DFT results

hexagonal PbIn (P-6m2, #187) by r2SCAN → volume 29 Å³/atom
Tl3AsSe3 (R3m) by r2SCAN+rVV10 → density 7.63 g/cm³, energy above competing phases -26 meV/atom, cohesive energy 2.97 eV/atom; vs observed: density = 7.83 g/cm³